1. tetragonal Ni2IrNb2Ta (space group I4/mmm, #139): HISS density of states within about 0.4 eV of the Fermi energy 0.634 states/eV per atom, E_mix (ref. Nb3IrNi2 and Ta3IrNi2, both P4/mmm) -6.166 meV per atom